Computed values

At the HSE06-D3(BJ)//r2SCAN+rVV10 level, the reaction O-SiMe3* + Zr(NMe2)4 → O-Zr(NMe2)3* + SiMe3(NMe2) (inhibitor's displacement; following O-H* + SiMe3(NMe2) → O-SiMe3* + HNMe2; the grafted Si is bonded to one O of the surface) on α-cristobalite SiO2(101) with 4.9 single silanols per nm² (1.63 nm² cell) (remark: not checked against measurements) shows an adsorption energy before reaction (negative if bound) of -1.08 eV and a reaction energy (from the separated reactants to the separated products, at the best site found) of -0.83 eV.